1. NaSnN (R3m), (11-20) surface: r2SCAN+rVV10 specific surface energy 1.01 J/m^2
2. LiPtH (P-6m2): r2SCAN+rVV10 total magnetic moment per atom 0.00 μ_B/atom
3. Y-Zn-Sn compound YZnSn (#194), (10-12) face: DFT (r2SCAN) work function 4.14 eV
4. calcium lead tin selenide CaPbSnSe3 (#156): r2SCAN+rVV10 G 31 GPa, modulus of elasticity in tension 79 GPa
5. nickel vanadium oxide Ni4VO5 (#87), temperature: 300: Boltzmann equation in PET-OMat, on a structure that the potential relaxed and DFT didn't mean frequency-normalised phonon linewidth at 300 K from MLIP-based Boltzmann transport 3.00 %, coherence fraction κC/κL at 300 K (MLIP, BTE) 5.60 %, fractional four-phonon scattering rate Γ4/Γ_tot of heat-carrying phonons at 300 K from the Boltzmann transport equation (BTE) using an ML interatomic potential 4.5 %, phonon mean free path at 50% cumulative lattice thermal conductivity at 300 K (BTE, machine-learning potential) 42.3 nm
6. FeSi2O5 (Cccm): PBEsol+U, of the electrons alone, at long wavelengths Δn 0.090, refractive index 1.626
7. ordered W0.5Mo0.5O3 (#14): r2SCAN+U bulk modulus B0 39 GPa
8. lutetium copper scandium oxide LuCu2ScO4 (#164): r2SCAN+U crystal density 6.26 g/cm^3, E_compound − E_competing phases 33 meV atom⁻¹